1. diamond-cubic germanium, nitrogen at a substitutional site (N_Ge), at the measured lattice, charge 0, spin 1/2, about C3v symmetry, nucleus: Ge with 4 Ge at 2.45 to 2.48 Å, 4.21 Å from the atom with the most spin, mean of 6 alike: r2SCAN on HSE06 geometries (remark: probably depends on the cell's size; sensitive to the k-mesh; rough, as it's sensitive to the k-mesh; the isotropic part lacks core polarization) isotropic ⁷³Ge hyperfine constant -14.3 MHz, anisotropic ⁷³Ge hyperfine coupling constant b (A∥ = a + 2b) -0.63 MHz
2. zincblende Si0.5Ge0.5 (space group F-43m, No. 216), vacancy on the germanium sublattice (V_Ge), an ordered alloy, charge -1, spin 1/2, about Cs symmetry, nucleus: Ge with 4 Si at 2.40 to 2.47 Å, 5.62 Å from the atom with the most spin: DD-PBE0 on HSE06 geometries (remark: a lower, rearranged state exists; the state is in doubt; the ground state is unsure; the isotropic part lacks core polarization) isotropic ⁷³Ge hyperfine constant -22.0 MHz, anisotropic ⁷³Ge hyperfine coupling constant b (A∥ = a + 2b) -2.69 MHz